First-principles data

formula  space group  functional  computed E_gap [eV]
tetragonal KGaTe2  No. 140  DD-RSH-CAM with spin-orbit coupling  1.56